Mg2In (21-31) surface (space group P-62m, no. 189); DFT-r2SCAN; surface formation energy: 0.70 J/m²